Simulation summary

Within hybrid DFT (HSE06), substitutional tin on the indium site (SnIn) in LaInAl (P31m, no. 157) (substitution level 1/9) is found to have an electronic density of states near the Fermi level (within about 0.4 eV) of 0.472 states/eV per atom. Bi3SbAs4Se4 (Cm) was studied in GAM (remark: doubtful: it includes the strain energy of another functional's geometry), where its mixing enthalpy with respect to C2/m BiAsSe and C2/m SbAsSe equals 0.336 meV atom⁻¹. Within hybrid DFT (HSE06), BaCdS$_2$ (Pnma, no. 62) is found to have a calculated E$_{gap}$ of 2.70 eV. Within DFT (r2SCAN), the Ti$_2$VC$_3$(100) surface (I4/mmm, no. 139) (slab thickness = 7.5 Å) is found to have a surface energy of 3.54 J m⁻². the SrCuMnGe$_2$(100) surface (I-4m2, no. 119) (slab thickness = 8.4 Å) was studied in DFT (PBEsol), where its net magnetization equals 0.67 μ_B/atom. Within SOGGA, the Nb$_6$WPt(100) surface (I4/mmm, no. 139) (slab thickness = 6.9 Å) is found to have an electronic density of states near the Fermi level (within about 0.2 eV) of 1.203 states/eV per atom. the Sr$_2$AlO$_4$(001) surface (I4/mmm, no. 139) (slab thickness = 12.4 Å) was studied in BLYP, where its work function φ equals 3.46 eV. Substitutional sulfur on the oxygen site (SO) (site 4 of 4) in Ba$_2$ZnSi$_2$O$_7$ (C2/c, no. 15) (substitution level 1/14) was studied in AM05 (remark: doubtful: it includes the strain energy of another functional's geometry), where its energy of substitution equals 3.26 eV. Substitutional germanium on the aluminum site (GeAl) (site 6 of 6) in Al$_3$PAsSb (P1, no. 1) (substitution level 1/24) was studied in TASK, where its calculated max. energy gap near E$_F$ equals 1.490 eV and its calculated energy separation between the highest filled and lowest empty states equals 0.000 eV. The (010) surface of Sr2UCu2S5 (C2/m) (7.8 Å film) was studied in DFT (r2SCAN), where its E$_{vac}$ − E$_{VBM}$ equals 4.05 eV. Within DFT (r2SCAN), VMnS$_4$ (P-1, no. 2) is found to have an electronic density of states near the Fermi level (within about 0.4 eV) of 0.338 states/eV per atom, a spin polarization near the Fermi level of 80.92 % and a highest spin moment of any atom of 3.191 Bohr magnetons. Within DFT (PBEsol), Cr3Si-type Nb$_3$Al is found to have an electronic density of states near the Fermi level (within about 0.4 eV) of 1.268 states/eV per atom. Within HISS, the (11-20) surface of RhCo (P-3m1) (7.8 Å film) is found to have an electronic density of states near the Fermi level (within about 0.2 eV) of 0.236 states/eV per atom, a spin polarization near the Fermi level of -5.10 % and a highest spin moment of any atom of 2.289 Bohr magnetons. Within DFT (PBEsol), CaYB2O6 (R-3) is found to have an electronic density of states near the Fermi level (within about 0.4 eV) of 0.523 states/eV per atom. Fe substituting for Ir in CaMg4Ir (Pmma) (1 in 4) was studied in DFT (r2SCAN), where its a equals 8.679 Å, its cell length b equals 4.239 Å, its unit-cell parameter c equals 7.582 Å, its mean dopant–neighbour distance over the 9 closest atoms equals 2.800 Å and its ΔV$_{atom}$/V$_{atom}$ equals 0.774 %. A neutral Ni vacancy (site 2 of 2) in Ni6CuGe (P-6m2) (24-atom cell) was studied in DFT (LDA) (remark: doubtful), where its M$_{tot}$ per cell equals 3.583 Bohr magnetons. Within DFT (PBEsol), Sc$_4$CuAuAg$_6$ (I4mm, no. 107) is found to have a ΔH$_f$ of -0.39 eV atom⁻¹. Within hybrid DFT (HSE06), substitutional bromine on the chlorine site (BrCl) (1-fold site) in diaboleite (H$_4$Pb$_2$CuO$_4$Cl$_2$) (substitution level 1/4) is found to have an energy of substitution of 0.33 eV. A free-standing 2D crystal of 4H-PbI$_2$ (P6$_3$mc, no. 186) (layer count 4) was studied in PET-OMAD-S+D3(BJ) (machine-learned potential), where its cleaving energy equals 0.35 J m⁻². In$_3$Cu$_2$Co$_2$Sb$_3$ (P3m1, no. 156) was studied in MACE-MPA-0 (machine-learned potential), where its mean atomic volume equals 19.9 Å³/atom. Within hybrid DFT (HSE06), the RbLiPbCl$_6$(11-20) surface (P312, no. 149) (slab thickness = 9.9 Å) is found to have a surface energy of 0.19 J m⁻². Within DFT (r2SCAN), a sheet of TcCl3 (C2/m) (3 layers) is found to have a calculated E$_{gap}$ of 0.00 eV. Within DFT (PBEsol), K$_2$ScSbTe$_4$ (P2/m, no. 10) is found to have a G$_{VRH}$ of 18.14 GPa, an E$_{Hill}$ of 45.49 GPa, a Voigt-Reuss-Hill Poisson ratio ν$_{VRH}$ of 0.254, an isotropic aggregate V$_P$ of 3.411 km/s, an aggregate shear-wave velocity V$_S$ of 1.958 km/s and a Debye temperature from elastic constants of 201.6 K. Substitutional carbon on the nitrogen site (C$_\text{N}$) (site 1 of 3) in VW$_5$N$_6$ (P-6m2, no. 187) (substitution level 1/24) was studied in hybrid DFT (HSE06), where its electronic density of states near the Fermi level (within about 0.4 eV) equals 0.400 states/eV per atom. Substitutional hafnium on the niobium site (HfNb) in Ti$_2$NbSn (P4$_2$/mmc, no. 131) (substitution level 1/8) was studied in DFT (r2SCAN), where its a equals 5.289 Å, its unit-cell parameter c equals 5.229 Å, its mean dopant–neighbour distance over the 2 closest atoms equals 2.724 Å and its ΔV$_{atom}$/V$_{atom}$ equals 0.787 %. Within DFT (PBEsol), the Cu$_4$ZrS$_4$(001) surface (I-42m, no. 121) (slab thickness = 10.7 Å) is found to have a conduction band minimum below the vacuum level of 4.74 eV. Within MACE-MPA-0 (machine-learned potential), Hf$_3$Sc$_3$Mn$_2$Ru$_4$ (I4/mmm, no. 139) is found to have a mean atomic volume of 16.8 Å³/atom. Substitutional cobalt on the rhodium site (CoRh) in Mg$_3$Rh$_2$PdIn$_3$ (P-62m, no. 189) (substitution level 1/6) was studied in r2SCAN+rVV10, where its energy of substitution equals 1.67 eV. Pd$_5$AuIn$_6$ (P2/m, no. 10) was studied in PET-OMAD-S (machine-learned potential) (remark: doubtful), where its compression modulus equals 120 GPa. Within hybrid DFT (HSE06), a neutral vacancy on the aluminum sublattice (VAl) in Ni$_2$ZnAl$_2$ (P-3m1, no. 164) (supercell size: 30 atoms) is found to have an electronic density of states near the Fermi level (within about 0.4 eV) of 0.336 states/eV per atom. La3Rh2C2N3 (I4/mmm) was studied in optPBE-vdW, where its electronic density of states near the Fermi level (within about 0.4 eV) equals 0.294 states/eV per atom. A neutral C vacancy (site 2 of 2) in Zr5C4N (Immm) (30-atom cell) was studied in OFR2, where its electronic density of states near the Fermi level (within about 0.4 eV) equals 0.211 states/eV per atom.